* Tl9ScLu2 (P-3m1): MS2 density of states within about 0.4 eV of the Fermi energy 0.491 states/eV per atom
* Cs2Nb2I3Br3 (Amm2), +0.5% biaxial strain in the (001) plane: HSE06@PBE calculated minimum direct band gap 1.639 eV